First-principles data

SnH6S2Cl6 (P321) by r2SCAN+rVV10 → volume 17.8 Å³/atom